At the r2SCAN level, ordered Fe3Al0.5Ga0.5Si2 (space group P6/mmm, hexagonal) shows an E_form of -0.2 eV/atom.
According to HSE06, La4ZnNi3O10 (space group P-1) has an E_form of -2.5 eV/atom.